Computed values

r²SCAN run on Ta6RhPd (Pm-3) finished: g(EF) = 0.63 per eV per atom